Task: estimate the PBEsol at r²SCAN's lattice result for an O interstitial neighboring Al incorporated on the Zn sublattice in IGZO (InGaZnO4) (space group P2/m) (Ga and Zn ordered in rows, charge +1, C1 symmetry, local vibrational mode: the 2nd highest of 4, an asymmetric Ga-O-Al stretch) (remark: its lab check passed, but had no case like this; may lie within the host's longitudinal optical band).
Answer: harmonic wavenumber ν̃ 711 cm-1

Q: What does PBEsol + Landauer transport give for the O-decorated Σ3(111)/[1-10] coherent twin GB in fcc-Al (interstitial solute, N/A = 1.21 nm⁻²) (remark: the same calculation in r2SCAN missed its lab check on pure metals' clean boundaries; the solute hardly binds there; the solute's site lies off the boundary plane; may not be converged)?
A: The change in specific resistance relative to the clean grain boundary is 0.042 fΩ m², the resistance-area product is 0.174 fΩ m², the average reflection probability R is 20.3 % and the specific Landauer conductance (per unit area) is 1.172 ×10¹⁵ S/m².

Task: estimate the CCSD(T)//ωB97X-D3(BJ) result for the gas-phase dissociation C2H3F → CHF=CH + H (parent molecule: fluoroethylene) (remark: not checked against measurements).
Answer: energy required to break the bond at T = 0 K 4.90 eV

Q: What does r²SCAN+rVV10//rev-vdW-DF2 give for Rh(C2H4)2Cp adsorbed on Al/Rh-terminated RhAl(110) (remark: the same calculation in rev-vdW-DF2 missed its lab check)?
A: The formation energy (against Rh(C2H4)2Cp(g)) is -0.95 eV and the energy of formation from Rh(s), CH4(g) and H2(g) is 10.57 eV.